DFT results

- bixbyite In2O3, N_O-Zn_In associate, charge +3, spin 1/2, on the In site with 6 O at a mean 2.19 Å, about C1 symmetry, nucleus: In with 6 O at 2.11 to 2.29 Å, 3.1 Å from the atom with the most spin: PBEsol on HSE06 geometries (remark: the isotropic part lacks core polarization) indium-115 isotropic HFC constant 125 MHz, axial component of the ¹¹⁵In hyperfine tensor, (A∥ − a_iso)/2 7.15 MHz
- InP, Si_In-H_i associate, charge +1, spin 1/2, about C3v symmetry, nucleus: In with 4 P at 2.54 to 2.59 Å, 6.86 Å from the atom with the most spin, mean of 3 alike: PBEsol on HSE06 geometries (remark: this charge is never the stable one; the isotropic part lacks core polarization) indium-115 isotropic HFC constant 131 MHz, axial component of the ¹¹⁵In hyperfine tensor, (A∥ − a_iso)/2 7.39 MHz